First-principles data

Formula	Space group	Case	Functional	Result	lab value
ordered Cd<sub>0.5</sub>Hg<sub>0.5</sub>Br<sub>2</sub>	#115	at a (001) biaxial strain of +0.75%	PBE+D3(BJ)	a-axis length 4.205 angstrom; lattice parameter c 11.26 angstrom	-
antifluorite diberyllium boride	-	Be-site Al (AlBe), 1 of 32 replaced	DFT (PBE)	a-axis length 4.601 angstrom; average distance from the dopant site to its 4 nearest neighbors 2.076 angstrom; volume change per atom 2.005 %	-
stannite CZTS	-	Sn-site Ga (GaSn), 1 of 4 replaced	DFT (PBEsol)	a-axis length 5.341 angstrom; lattice parameter c 10.77 angstrom; volume change per atom -1.534 %	-
PbSnSSe	#160	-	DFT (PBEsol)	a-axis length 4.188 angstrom; lattice parameter c 20.52 angstrom; density 6.983 g/cm³; avg. NN distance r<sub>NN</sub> 2.925 angstrom; smallest interatomic separation 2.887 angstrom	-
ordered Hf<sub>0.5</sub>Zr<sub>0.5</sub>O<sub>2</sub>	#12	-	DFT (PBE)	a-axis length 11.95 angstrom; b lattice parameter 3.603 angstrom; lattice parameter c 6.241 angstrom; density 8.377 g/cm³; angle β between the conventional lattice vectors a and c 100.0 degrees	-
CdI2-type tin diselenide	-	Sn-site Bi (BiSn), 1 of 9 replaced	r2SCAN+D3(BJ)	a-axis length 3.848 angstrom; lattice parameter c 6.208 angstrom; average distance from the dopant site to its 6 nearest neighbors 2.846 angstrom; volume change per atom 0.937 %	-
Ti<sub>2</sub>ZnSi	#47	-	DFT (PBE)	a-axis length 2.788 angstrom; b lattice parameter 3.862 angstrom; lattice parameter c 5.547 angstrom; density 5.260 g/cm³; avg. NN distance r<sub>NN</sub> 2.740 angstrom; smallest interatomic separation 2.724 angstrom	-
Si<sub>4</sub>CGe<sub>3</sub>	#160	-	r2SCAN meta-GGA	a-axis length 3.752 angstrom; lattice parameter c 36.80 angstrom	-
rhombohedral indium monoselenide	-	Se-site As (AsSe) (site 1 of 2), 1 of 14 replaced	PBE+D3(BJ)	a-axis length 4.064 angstrom; lattice parameter c 24.47 angstrom; average distance from the dopant site to its 3 nearest neighbors 2.619 angstrom; volume change per atom -0.506 %	-
rhombohedral Al4C3	R-3m	-	DFT (PBE)	a-axis length 3.358 angstrom; lattice parameter c 25.15 angstrom	a = 3.33, c = 24.89 Å (X-ray diffraction)
ordered Si<sub>0.5</sub>Sn<sub>0.5</sub>	#156	Sn-site Bi (BiSn) (next to 4 Sn), 1 of 12 replaced	DFT (PBEsol)	a-axis length 4.218 angstrom; lattice parameter c 10.50 angstrom; average distance from the dopant site to its 4 nearest neighbors 2.871 angstrom; volume change per atom 1.025 %	-
MoN (molybdenum mononitride)	#194	Mo-site W (WMo) (site 1 of 2), 25% W doping	DFT (PBEsol)	a-axis length 2.835 angstrom; lattice parameter c 11.34 angstrom; average distance from the dopant site to its 6 nearest neighbors 2.121 angstrom; volume change per atom 0.551 %	-